Within HSE06@PBE, a (001) slab of magnesium monoxide (MgO) (8.3 Å thin film) is found to have an electron affinity of 1.3 eV. Measurements on MgO (rocksalt, Fm-3m) find an electron affinity of 0.85 eV (300 K).

The (11-20) surface of Ge3C in R3m (5.4 Å film) was studied in DFT (LDA), where its surface energy equals 0.9 J/m2.

tetragonal thallium indium telluride in I4/mcm, No. 140 was studied in DFT-PBE, where its elastic constant C44 equals 10.57 GPa, its Poisson's ratio (Hill average) equals 0.267, its longitudinal speed of sound in a polycrystal equals 2.208 km/s, its transverse speed of sound in a polycrystal equals 1.244 km/s and its elastic Debye temperature equals 126.3 K. In experiments on it, the Debye temperature is 148 K (TlSe type).

Within DFT-PBEsol, a (100) slab of tetragonal RhCuAl4 in I422, No. 97 (12.0 Å thin film) is found to have a surface energy of 1.7 J/m2.

A Sb atom occupying a Sn lattice site (Sb_Sn) (site 2 of 2) in tetragonal PbSn4Te5 in I4/mmm, No. 139 (with 25% antimony) was studied in DFT-r2SCAN (remark: doubtful: the cells may differ in a second way, such as a distortion that only some of them made, so their differences needn't come from the stated change), where its lattice constant a equals 4.536 Å, its lattice constant c equals 31.91 Å, its mean distance from the doped site to its 6 nearest neighbours equals 3.182 Å and its change in volume per atom equals -0.216 %.

Within PBE+D3(BJ), a (110) slab of theta-aluminum(III) oxide (8.6 Å thin film) is found to have an ionization potential of 6.4 eV.

Within MACE-MPA-0 (machine-learned potential), a Sb atom occupying a Si lattice site (Sb_Si) (next to 2 C) in orthorhombic Si4CGe3 in Amm2, No. 38 (1/16 substitution) is found to have a substitution energy of 0.0 eV.

A P atom occupying a C lattice site (P_C) (site 2 of 6) in trigonal TiSiC2 in P3m1, No. 156 (1/24 substitution) was studied in r2SCAN+D3(BJ)-ATM, where its net spin moment of the cell equals 1 μB and its largest spin moment on one atom equals 0.115 μB.

orthorhombic perovskite calcium hafnium sulfide was studied in DFT (LDA), where its calculated band gap equals 0.4 eV.

Within r2SCAN+D3(BJ), AlIn2Ga3P6 in Cm (remark: doubtful: it includes the strain energy of another functional's geometry) is found to have an energy of mixing from InGaP2 and AlGaP2 in the Cm structure of 1.129 meV/atom.

A Sb atom occupying a Si lattice site (Sb_Si) in tetragonal YRu2Si2 in I4/mmm, No. 139 (1/10 substitution) was studied in DFT-PBEsol, where its substitution energy equals 1.3 eV.

Within PBEsol+D3(BJ), a neutral Ge vacancy defect (v_Ge) in orthorhombic SnGeO4 in Pnc2, No. 30 (supercell size: 24 atoms, reference: pure elements) (remark: doubtful: it includes the strain energy of another functional's geometry) is found to have a formation energy of 12.1 eV.

monoclinic aluminum orthotantalate (AlTaO4) in P2/c, No. 13 was studied in SCAN, where its calculated smallest direct gap equals 4.360 eV.

Within DFT-PBE, a (100) slab of orthorhombic SnSi in Pmma, No. 51 (H-capped slab of thickness 6.3 Å) is found to have an ionization potential of 4.7 eV.

Within HSEsol, a (11-20) slab of trigonal HgZnTe2 in P3m1, No. 156 (6.8 Å thin film) is found to have an electron affinity of 3.8 eV.

Within DFT-HSE06, the (11-20) surface of Hg3SSeTe in P3m1 (8.9 Å film) is found to have an electron affinity of 4.4 eV.